Calculated properties

With DFT (r2SCAN), we obtain for M'-lutetium tantalate in P2/c a calculated band gap of 4.56 eV.